DFT results

HSE06 hybrid DFT predicts that a (100) slab of AgIn (P21/m) (9.7 Å thick layer) (remark: doubtful) has a work function of 4.13 eV.